Calculated properties

crystal; symmetry; case; functional; workfunction [eV]; observed
ScAu2; I4/mmm; (100) surface, 3.5 Å film; r²SCAN; 4.3; -
As1 Au2 La2 Sn1; P-6m2; (11-20) surface plane, 9.4 Å film; GGA-PBE; 3.8; -
L10 AuAg; P4/mmm; (101) surface plane, 14.4 Å film; PW91; 4.9; -
Re1 Si1 Ti1; P-62m; (10-10) surface plane, 19.7 Å film; r²SCAN; 4.6; -
Cr1 Sn2; -; (0001)-oriented film, about 7 Å thick; GGA-PBE; 4.1; -
Hg3Se2Te; Imm2; (010) surface, 20.4 Å film; PBE+D3(BJ); 5.1; -
MoReS4; Pmma; sheet, 1 layer; optB88-vdW; 4.6; -
ThCu2; -; (10-11) film, about 10 Å thick, with Au for the outermost Cu; r2SCAN+SOC; 3.7; -
Mo1 Nb1 Se4; Cm; two-dimensional crystal, 1 layer; LDA; 5.8; -
L12 NbCo3; Pm-3m; (111) surface plane, 12.4 Å film; GGA-PBEsol; 5.0; -
ordered W0.5Mo0.5Si2; C2/m; (100) surface plane, 3.9 Å film; GGA-PBE; 4.5; -
TiVN2; P4/mmm; (110) surface, 6.2 Å film; LDA; 3.8; -
Hf2 Ni1 Ru1; Fm-3m; (110) surface plane, 9.1 Å film; GGA-PBE; 4.0; -
Al1 Pd1 Sc1 Zn1; F-43m; (110) surface plane, 11.3 Å film; LDA; 3.9; -
Au1 Ni1 Sn2; P-3m1; (10-10) surface plane, 10.9 Å film; r²SCAN; 4.5; -
beta-Sn; I4_1/amd; (100) surface plane, 8.9 Å film; GGA-PBE; 4.2; work function 4.4 eV ((100) face)